We ran HSE06-D3(BJ)//r²SCAN+rVV10 on (benzene)(1,3-cyclohexadiene)ruthenium adsorbed on a full inhibitor layer of (dimethylamino)trimethylsilane (bound by SiMe3(NMe2) + H* → SiC3H9* + C2H7N; 0.7 per nm²) on methylated a-SiO2 representing SiOCH, with surface densities of 2.8 nm⁻² for Si-CH3 and 1.4 nm⁻² for OH (simulation cell cross-section 1.45 nm²) (remark: not checked against measurements; one patch of a glass that a learned potential made; the slab may have a lower form) and found that its molecular ΔE_ads (negative for binding) is -0.74 eV.